Simulation summary

As measured, SiC (cubic, beta, F-43m) has a formation enthalpy of -65.3 kJ/mol (298.15 K).
Q: What does revPBE+D3(BJ) give for 27R-silicon carbide (remark: doubtful: it includes the strain energy of another functional's geometry)?
A: The formation enthalpy is -0.4 eV per atom.

Q: What does PBE+D3(BJ) give for S$_{2}$Se$_{4}$VZr$_{2}$ [C2/m, No. 12]?
A: The density of electronic states g(E) within roughly 0.2 eV on either side of the Fermi level is 0.534 states/eV per atom, the spin polarization near the Fermi level is 78.39 % and the largest single-site spin moment (m$_{max}$) is 1.177 μ_B.

Task: estimate the PET-OMat-S (machine-learned potential) result for Fe$_{13}$Mn$_{3}$ [P4/mmm, No. 123].
Answer: volume per atom 11 A^3/atom

Q: What does PBEsol give for carbon dioxide [P3$_{2}$21, No. 154] (at 2.5 gigapascals) (remark: doubtful)?
A: The reciprocal of the direction-averaged inverse hole effective mass is 1.711 m0.

Task: estimate the MEAM (force field) result for hcp Cu [P63/mmc] (+1.6% biaxial strain in the (0001) plane, other dimensions held).
Answer: frequency of the lowest Γ-point optical mode (negative values denote imaginary frequencies) 109.8 cm^-1

Task: estimate the r²SCAN result for In2GaPAs2 [P3m1] (+3% uniaxial strain along [0001]).
Answer: strain energy per atom 8.117 meV atom⁻¹ and uniaxial tensile stress (negative in compression) 3.393 GPa

Task: estimate the Stillinger-Weber (force field) result for Se$_{2}$Te$_{3}$Zn$_{5}$ [R3m, No. 160].
Answer: arithmetic mean of the Voigt and Reuss shear moduli 30.18 GPa, E$_{Hill}$ 79.61 GPa, elastic tensor component C$_{11}$ 123.2 GPa, elastic tensor component C$_{12}$ 57.74 GPa, elastic tensor component C$_{13}$ 47.02 GPa and elastic tensor component C$_{33}$ 112.1 GPa

Task: estimate the PBE result for cubic perovskite BaNbO$_{3}$.
Answer: density of electronic states g(E) within roughly 0.2 eV on either side of the Fermi level 0.245 states/eV per atom